r2SCAN+rVV10 run on Si0.5Ge0.5(100)-(2×1), with one H on each dimer atom, after replacing 4.9 H per nm² by I, removal of one surface atom as GeI(g), 1.23 nm² cell (remark: not checked against measurements; an upper bound; one random arrangement of the alloy) finished: removal energy of the most easily removed site found, with surface species providing any ligands = 4.89 eV
r2SCAN+rVV10 run on initially bare wurtzite ZnO(10-10), after adsorbing 4.5 HBr per nm², removal of one surface atom as ZnBr2(g), 1.34 nm² cell (remark: not checked against measurements; an upper bound) finished: removal energy of the most easily removed site found, with surface species providing any ligands = 3.63 eV
rev-vdW-DF2//r2SCAN+rVV10 run on HF/SiO2(0001) (α-quartz, 7.0 molecules nm⁻² adsorbed on the clean siloxane-bridged surface), removal of one surface atom as SiF4(g), lateral cell area of 1.44 nm² (remark: not checked against measurements; a rebuilt layer, which a real surface needn't reach; an upper bound) finished: removal energy of the most easily removed site found, with surface species providing any ligands = 2.08 eV
rev-vdW-DF2//r2SCAN+rVV10 run on 4H-SiC(0001) with 6.1 F atoms/nm² in place of OH in an initial monolayer of one OH per surface Si, removal of one surface atom as CF4(g), lateral cell area of 0.98 nm² (remark: not checked against measurements; an upper bound; on the hexagonally stacked one of this polytype's two terraces; the starting surface has a lower form) finished: removal energy of the most easily removed site found, with surface species providing any ligands = 15.75 eV
RPBE//r2SCAN+rVV10 run on initially unpassivated, dimerized silicon (100) in the buckled p(2×2) structure, after adsorbing 5.1 hydrogen atoms per nm², removal of one surface atom as SiH(g), lateral cell area of 1.18 nm² (remark: not checked against measurements; an upper bound) finished: removal energy of the most easily removed site found, with surface species providing any ligands = 5.89 eV
RPBE//r2SCAN+rVV10 run on hydroxylated monoclinic HfO2(-111) with 2.3 × 10¹⁴ terminal and 2.3 × 10¹⁴ bridging OH cm⁻², after adsorbing 0.8 × 10¹⁴ HF cm⁻², removal of one surface atom as H2O(g), lateral cell area of 1.31 nm² (remark: not checked against measurements; an upper bound) finished: removal energy of the most easily removed site found, with surface species providing any ligands = 0.80 eV
rev-vdW-DF2//r2SCAN+rVV10 run on initially clean Cu(110) after adsorption of 2.8 N atoms per nm², removal of one surface atom as Cu(g), lateral cell area of 0.72 nm² (remark: not checked against measurements; an upper bound) finished: removal energy of the most easily removed site found, with surface species providing any ligands = 4.10 eV
RPBE//r2SCAN+rVV10 run on initially bare TiN(100), after adsorbing 5.6 O per nm², removal of one surface atom as NO(g), 0.71 nm² cell (remark: not checked against measurements; a rebuilt layer, which a real surface needn't reach; an upper bound) finished: removal energy of the most easily removed site found, with surface species providing any ligands = 5.10 eV
rev-vdW-DF2//r2SCAN+rVV10 run on initially clean Al(110) after adsorption of 8.9 H atoms per nm², removal of one surface atom as AlH3(g), lateral cell area of 0.90 nm² (remark: not checked against measurements; a rebuilt layer, which a real surface needn't reach; an upper bound) finished: removal energy of the most easily removed site found, with surface species providing any ligands = 1.40 eV
rev-vdW-DF2//r2SCAN+rVV10 run on (-111) surface of monoclinic ZrO2, bare at first, after ligand exchange of 3.0 O per nm² at a ratio of 2 Cl per O, removal of one surface atom as ZrCl4(g), lateral cell area of 1.33 nm² (remark: not checked against measurements; an upper bound) finished: removal energy of the most easily removed site found, with surface species providing any ligands = 5.26 eV
HSE06//r2SCAN+rVV10 run on otherwise bare amorphous InGaZnO4 slab carrying 12.0 adsorbed HF per nm², removal of one surface atom as GaF3(g), lateral cell area of 1.16 nm² (remark: not checked against measurements; a rebuilt layer, which a real surface needn't reach; an upper bound; one patch of a glass that a learned potential made) finished: removal energy of the most easily removed site found, with surface species providing any ligands = 3.04 eV
HSE06//r2SCAN+rVV10 run on initially clean GaN(10-10) with 6.1 adsorbed HCl molecules per nm², removal of one surface atom as GaCl3(g), lateral cell area of 0.99 nm² (remark: not checked against measurements; an upper bound) finished: removal energy of the most easily removed site found, with surface species providing any ligands = 5.20 eV
r2SCAN+rVV10 run on clean NiAl(110) surface after uptake of 17.3 H atoms/nm², removal of one surface atom as Ni(g), lateral cell area of 0.92 nm² (remark: not checked against measurements; an upper bound) finished: removal energy of the most easily removed site found, with surface species providing any ligands = 5.55 eV
r2SCAN+rVV10 run on initially clean Ir(111) after adsorption of 15.7 Br atoms per nm², removal of one surface atom as IrBr3(g), lateral cell area of 0.76 nm² (remark: not checked against measurements; a rebuilt layer, which a real surface needn't reach; an upper bound) finished: removal energy of the most easily removed site found, with surface species providing any ligands = 3.84 eV
rev-vdW-DF2//r2SCAN+rVV10 run on initially bare Mo(110), after adsorbing 14.3 Cl per nm², removal of one surface atom as MoCl5(g), 0.84 nm² cell (remark: not checked against measurements; a rebuilt layer, which a real surface needn't reach; an upper bound) finished: removal energy of the most easily removed site found, with surface species providing any ligands = 0.87 eV
RPBE//r2SCAN+rVV10 run on clean InP(110) surface after uptake of 2.7 Cl atoms/nm², removal of one surface atom as InCl3(g), lateral cell area of 1.47 nm² (remark: not checked against measurements; a rebuilt layer, which a real surface needn't reach; an upper bound) finished: removal energy of the most easily removed site found, with surface species providing any ligands = 2.73 eV
RPBE//r2SCAN+rVV10 run on bare cubic TaN(100), removal of one surface atom as Ta(g), 0.77 nm² cell (remark: not checked against measurements; an upper bound) finished: removal energy of the most easily removed site found, with surface species providing any ligands = 7.91 eV
rev-vdW-DF2//r2SCAN+rVV10 run on initially clean Ni(100) after adsorption of 12.5 S atoms per nm², removal of one surface atom as Ni(g), lateral cell area of 0.96 nm² (remark: not checked against measurements; a rebuilt layer, which a real surface needn't reach; an upper bound; its electronic state is in doubt; this coverage is unstable against its neighbours, or a lower structure was missed) finished: removal energy of the most easily removed site found, with surface species providing any ligands = 5.48 eV
RPBE//r2SCAN+rVV10 run on initially unpassivated, dimerized germanium (100) in the buckled p(2×2) structure, after adsorbing 3.1 hydrogen atoms per nm², removal of one surface atom as GeH2(g), lateral cell area of 1.28 nm² (remark: not checked against measurements; an upper bound) finished: removal energy of the most easily removed site found, with surface species providing any ligands = 3.60 eV
rev-vdW-DF2//r2SCAN+rVV10 run on rearranged OH-terminated amorphous Al2O3 with 3.6 OH/nm² replaced by Br, removal of one surface atom as AlBr3(g), lateral cell area of 1.11 nm² (remark: not checked against measurements; a rebuilt layer, which a real surface needn't reach; an upper bound; one patch of a glass that a learned potential made) finished: removal energy of the most easily removed site found, with surface species providing any ligands = 5.69 eV
HSE06//r2SCAN+rVV10 run on hydroxylated β-Ga2O3(010), with 5.8 terminal OH and 5.8 bridging OH per nm², after replacing 8.7 OH per nm² by Br, removal of one surface atom as GaBr3(g), 1.37 nm² cell (remark: not checked against measurements; a rebuilt layer, which a real surface needn't reach; an upper bound) finished: removal energy of the most easily removed site found, with surface species providing any ligands = 0.45 eV
RPBE//r2SCAN+rVV10 run on initially bare MgO(100), after replacing 11.4 O per nm² by 2 F each, removal of one surface atom as MgF2(g), 1.41 nm² cell (remark: not checked against measurements; a rebuilt layer, which a real surface needn't reach; an upper bound; the slab may be too thin) finished: removal energy of the most easily removed site found, with surface species providing any ligands = 4.27 eV
r2SCAN+rVV10 run on (2×2) phase of oxygen on Ru(0001) (0.25 monolayer, threefold hcp sites) after chlorine adsorption to a coverage of 11.9 atoms nm⁻², removal of one surface atom as RuO2Cl2(g), lateral cell area of 1.01 nm² (remark: not checked against measurements; a rebuilt layer, which a real surface needn't reach; an upper bound) finished: removal energy of the most easily removed site found, with surface species providing any ligands = 3.94 eV
r2SCAN+rVV10 run on rearranged form of bare β-Si3N4(0001), after replacing 2.0 N per nm² by 3 Cl each, removal of one surface atom as SiCl4(g), 1.50 nm² cell (remark: not checked against measurements; a rebuilt layer, which a real surface needn't reach; an upper bound) finished: removal energy of the most easily removed site found, with surface species providing any ligands = 9.54 eV